{"formula": "cubic Ti2FeCo3Si2", "sg": "Pn-3m", "case": "(321) surface", "xc": "r²SCAN", "surface energy [J/m^2]": 2.67}
{"formula": "tetragonal Zr8Ge8Sb2AsTe5", "sg": "P4mm", "xc": "r²SCAN", "net spin moment [μ_B/atom]": 0.00}